Simulation summary

Formula, Case, Method, Remark, Shortest adsorbate–surface Cl–W distance [Å]
SiHCl3 adsorbed on bare W(110), "coverage 0.88 per nm², intact", rev-vdW-DF2, "at best metastable, as a reacted form is lower in r2SCAN+rVV10", 2.80
"atomic Cl adsorbed on bare tetragonal W2N(001), of the β-Mo2N type", coverage 0.68 per nm², rev-vdW-DF2, "the surface is metastable, as it has a lower form", 2.54